Computed values

crystal & symmetry & case & theory & result \\
\hline
Cl substituting for Sc at the Σ3 (112)[1-10] symmetric tilt grain boundary in L12 Al3Sc & - & solute coverage of 0.61 nm⁻² & r²SCAN & d_min(Cl-Al) 2.62 Å; d_min(Cl-Sc) 2.67 Å; Bader charge on the chlorine solute -0.99 e; expansion normal to the boundary relative to the clean boundary 0.06 Å \\
Ru2Al3 & I4/mmm & interstitial Cl, most stable site, Cl next to 2 Al and 4 Ru & r²SCAN & shortest Cl-Al interatomic distance 2.17 Å; shortest Cl-Ru interatomic distance 2.27 Å; distance from Cl to the nearest ideal Al lattice site 1.54 Å \\
PtAl2 & Fm-3m & Cl migration by the interstitial mechanism, at the highest saddle for diffusion in three dimensions, Cl next to 2 Al and 2 Pt, host Al displaced off the lattice sites & r²SCAN & shortest Cl-Al interatomic distance 2.26 Å; shortest Cl-Pt interatomic distance 2.52 Å; off-center displacement of Cl from the vacancy at the nearest ideal Al site 1.63 Å; site-to-site distance d for the Cl jump 1.45 Å \\